First-principles data

At the r2SCAN level, Ca2In7Sn2 in C2/m shows a colour CIELAB (L*) of 91, a colour CIELAB (a*) of 0.00, a colour CIELAB (b*) of 1 and a colour CIELAB (C*) of 1. According to r2SCAN+rVV10 shifted to the HSE06 gap, PaCsSe3 in Pm-3m, cubic has a direct absorption at 589 nm of 28 per μm and an efficiency of an ideal solar cell 0.5 μm thick by direct absorption of 30.7 %. According to r2SCAN, Zn5AgPd4 in P4/mmm, tetragonal has a shear modulus of 45.9 GPa, a Young's modulus of 124 GPa, a Poisson ratio of 0.36, a density of 10 g/cm³, a hydrostatic bulk modulus of 143 GPa and a universal anisotropy index of 2.4. According to r2SCAN+rVV10, ScY3K4S8 in R-3m, rhombohedral has a nearest neighbours (Sc–S) of 2.65 Å, a nearest neighbours (Y–S) of 2.74 Å and a nearest neighbours (K–S) of 3.13 Å.